Q: What does PBE give for the (11-20) surface of HfTaN2 in P-6m2 (4.6 Å film)?
A: The mean distance to the nearest neighbour is 2.047 Å, the distance between the film's outermost nuclei is 2.969 Å and the shortest distance between two atoms is 1.984 Å.

Q: What does PET-MAD-S 1.6+D3(BJ) (machine-learned potential) give for In₆Te₂SeS₃ in Cm?
A: The volume is 29.7 Å³/atom.

Q: What does PBE give for the (112̄0) face of delta-WN (11.5 Å film)?
A: The work function is 4.46 eV.
Experiment gives WN (phase not stated) a work function of 5 eV (capacitor top electrode material).

Q: What does MACE-MPA-0+D3(BJ) (machine-learned potential) give for a sheet of ordered ZrS₀.₅Se₁.₅ in Cm (2 layers)?
A: The cleavage energy is 0.44 J/m2.

Q: What does PBEsol give for In2Al2As3Sb in Pmm2?
A: The electron effective mass is 0.04 m_e.

Task: estimate the PBEsol result for Na₄TeSeO₆ in P3 (remark: doubtful: the cell and its end members may not have kept one structure).
Answer: energy of mixing from Na2TeO3 and Na2SeO3 in the P321 structure 2.173 meV/atom

Q: What does PBE give for the (112̄0) face of NiCuIn intermetallic in P3m1 (4.2 Å film)?
A: The work function is 3.98 eV.

Task: estimate the AM05 result for moganite (SiO₂) in C2/c (remark: doubtful: it includes the strain energy of another functional's geometry).
Answer: formation energy -2.64 eV/atom
When SiO2 (amorphous) is measured, the formation enthalpy is -3.1213 eV/atom (298.15 K).

Task: estimate the LDA result for Al₂GaInSb₂As₂ in Pm (remark: doubtful: the gap is so narrow that the bands may be inverted).
Answer: hole mass (harmonic mean over directions) 0.223 m_e

Q: What does PBE give for chalcopyrite GaAgTe₂?
A: The calculated band gap is 0.34 eV.
In the lab, it shows a band gap of 1.31 eV (chalcopyrite, 300 K, direct).

Task: estimate the PBEsol+U result for HfTiSiGeO8 in I-4m2.
Answer: calculated band gap 2.83 eV

Task: estimate the MACE-MPA-0+D3(BJ) (machine-learned potential) result for BiSb₃S₃Te₃ in Cm.
Answer: volume 28.1 Å³/atom